Simulation summary

ordered Si0.125Ge0.875 (P-43m)
functional: PET-MAD-S 1.6 (machine-learned potential)
mean atomic volume: 22.5 Å^3/atom

GeN2OSi (P2_1), (100) face, 9.7 Å slab
functional: PBE
ionization potential (IP): 6.76 eV

CdH4O4Zn (P2/m), freestanding sheet, 2L
functional: LDA
ionization potential (IP): 4.23 eV

Si4TiV (P2/c), (001) face, 8.1 Å slab
functional: PBEsol
DOS within ~0.2 eV of EF: 0.649 states/eV per atom

alpha-PbO2-type germanium(IV) oxide (Pbcn), N_O, 1/16 substitution
functional: r²SCAN
a: 4.315 Å
unit cell dimension b: 5.360 Å
lattice parameter c: 4.802 Å
mean dopant-site bond length (CN = 3): 1.919 Å
volume change per atom: 0.920 %

ordered Ta0.5Nb0.5N (Cmc2_1), (110) face, 12.3 Å slab
functional: vdW-DF-cx
remark: doubtful: it includes the strain energy of another functional's geometry
surface formation energy: 3.43 J/m²

C11b niobium disilicide
functional: PW91
E_f: -0.40 eV/atom
measured: NbSi2 (P6222): formation enthalpy -138 kJ/mol (298 K)

AlB2InP4 (Amm2), Sn_Al (site 1 of 2), 1/4 substitution
functional: r²SCAN
a: 3.581 Å
unit cell dimension b: 7.147 Å
lattice parameter c: 21.39 Å
mean dopant-site bond length (CN = 4): 2.477 Å
volume change per atom: 1.491 %